V₃N₂ (space group Pmn2₁)
functional: r²SCAN
modulus of rigidity: 169 GPa
elastic modulus: 405 GPa

Fe₄Al₃Si (space group P4/mmm)
functional: r²SCAN
modulus of rigidity: 108 GPa
elastic modulus: 266 GPa

InAl(BO₃)₂ (space group R-3)
functional: r²SCAN
modulus of rigidity: 107 GPa
elastic modulus: 272 GPa

Sr₄Fe₆O₁₃ (space group Iba2)
functional: r2SCAN+U
modulus of rigidity: 58 GPa
elastic modulus: 151 GPa

Y3Ni2Zn9 (space group Immm)
functional: r²SCAN
modulus of rigidity: 34 GPa
elastic modulus: 90 GPa

PdCr₂O₆ (space group Pnnm)
functional: r2SCAN+U
modulus of rigidity: 87 GPa
elastic modulus: 224 GPa

MgCuAs (space group F-43m)
functional: r²SCAN
modulus of rigidity: 43 GPa
elastic modulus: 111 GPa

Mn₂ZnN (space group Cmcm)
functional: r²SCAN
modulus of rigidity: 86 GPa
elastic modulus: 202 GPa

chalcopyrite ZnSiAs₂
functional: r²SCAN
modulus of rigidity: 49 GPa
elastic modulus: 121 GPa

CuGaSeS (space group I2₁2₁2₁)
functional: r²SCAN
modulus of rigidity: 35 GPa
elastic modulus: 92 GPa

TaNb₂B₆ (space group P6/mmm)
functional: r²SCAN
modulus of rigidity: 213 GPa
elastic modulus: 518 GPa

Ba₃Ta₄O₁₂ (space group P-6m2)
functional: r²SCAN
modulus of rigidity: 56 GPa
elastic modulus: 147 GPa

MgHgO₂ (space group R-3m)
functional: r2SCAN+U
modulus of rigidity: 29 GPa
elastic modulus: 81 GPa

TaMoN (space group P4/nmm)
functional: PBEsol
modulus of rigidity: 185 GPa
elastic modulus: 466 GPa

Sr₃Si₂As₄ (space group C2/c)
functional: r²SCAN
modulus of rigidity: 32 GPa
elastic modulus: 78 GPa

Sc7Rh2Se2 (space group Imm2)
functional: r2SCAN+rVV10
modulus of rigidity: 42 GPa
elastic modulus: 110 GPa